First-principles data

We ran PBEsol on F on a 3-fold site neighboring Y in a 2 nm HfO₂ film over a 1.4 nm SiO₂ interfacial layer with a +0.2 V dipole layer and found that its EOT is 1.85 nm.
When Ir₂NiZn (P4/mmm) is calculated with r²SCAN, the cell volume per atom is 12.9 Å³/atom.
When the (111) surface of RhPtGe (Pnma) is calculated with r²SCAN, the electron work function is 4.96 eV.
We ran VASP (PBEsol with hybrid band edges) on 32% AlN-alloyed GaN (dopant: Zn at 10^16.35/cm³, T_growth: 800 °C, anion share: 0.9, hydrogen pressure during growth: 10^−6 bar) (remark: hydrogen from H2 or its compound with the anion, whichever gives it the lower chemical potential) and found that its thermal ionisation energy of the acceptor is 1.02 eV.
When Mg₂O₁₂Ta₃Ti (Cmm2) is calculated with r²SCAN, the calculated VBM–CBM gap is 0.00 eV.
We ran VASP (PBEsol) on H in Rh–2000 ppm Ir at 150 °C and +0.75 GPa (remark: positive pressure is hydrostatic tension) and found that its migration energy E_m is 0.549 eV, its trap binding energy is -0.00733 eV, its log10 of the effective diffusion coefficient in m² s⁻¹ is -12.84 and its log10(K_S,app [mol/(m³ Pa^½)]) is -1.20.
When Cl₂NbS₂ (P1̄) is calculated with r2SCAN+rVV10, the formation energy per atom is -1.28 eV per atom.
We ran r²SCAN on Al2O3: α-Al2O3 with 3 H added, in charge state +1, structure 6cdb95 and found that its energy change from the start is -1.05 eV.
We ran PBEsol on ⅔ Cl + ⅓ NC on Si(111) (remark: counted from the hydrogen-terminated face) and found that its change in surface stress is -0.142 N/m.
When IrGaSn (Cmce) is calculated with r²SCAN, the formation energy per atom is -0.23 eV per atom.
When Sr4Bi2O (I4/mmm) is calculated with r2SCAN+rVV10, the formation energy per atom is -1.74 eV per atom.
We ran r²SCAN on CsCl-type InY and found that its density is 6.39 g/cm3, its energy above the convex hull of competing phases is 17 meV per atom, its cohesion energy is 3.86 eV per atom and its N(E_F) is 0.46 per eV per atom.
We ran r2SCAN+rVV10 on a (101) slab of H₄K₂Pd (I4/mmm) and found that its surface energy is 0.22 J/m^2.
We ran PBEsol Born-Oppenheimer dynamics on the In primary knock-on atom in InAs strained by −0.5% and found that its minimum recoil energy for displacement is 7.61 eV.
We ran r²SCAN on a (100) slab of Cu₂O₃Sn (C2/m) and found that its surface energy is 0.58 J/m^2.
We ran VASP (PBEsol) on ZnO grown in a hydrogen ambient (10^0 bar, 1000 °C, anion share 0.8) with Li at a doping level of 10^15 cm⁻³ (remark: hydrogen from H2 or its compound with the anion, whichever gives it the lower chemical potential) and found that its thermal ionisation energy of the acceptor is 0.234 eV.